Simulation summary

| compound | space group | functional | remark | enthalpy of formation [eV/atom] | experiment |
|---|---|---|---|---|---|
| V5Pd | P4/mmm | revTPSS | doubtful: it includes the strain energy of another functional's geometry | -0.08 | - |
| ordered Cs0.5Rb1.5PBr5 | Pmm2 | DFT-HSE06 | - | -1.17 | - |
| ordered In0.8Al0.2As0.6Sb0.4 | Imm2 | DFT-HSE06 | - | -0.31 | - |
| cubic GeS | Fm-3m | rev-vdW-DF2 | - | -0.36 | GeS (orthorhombic, Pnma): formation enthalpy -69 kJ/mol |
| Cu2SnSTe2 | P3m1 | MACE-MPA-0 (machine-learned potential) | - | -0.10 | - |
| Cu2AlGaSSe3 | P1 | MACE-MPA-0 (machine-learned potential) | - | -0.60 | - |
| MnCoCd2 | P4/mmm | DFT-HSE06 | doubtful | 0.04 | - |
| MnFe2Co4Pd2 | P3m1 | DFT-r2SCAN | doubtful: it includes the strain energy of another functional's geometry | 0.10 | - |